Simulation summary

| crystal | symmetry | theory | energy above hull [meV/atom] | cohesive energy [eV/atom] | density [g/cm³] | net moment [μB per formula unit] | formation energy with spin-orbit coupling [eV/atom] |
|---|---|---|---|---|---|---|---|
| SrScCmO4 | Cmc2_1 | DFT (r2SCAN) | 48 | 6.45 | 7.32 | 0.00 | -3.442 |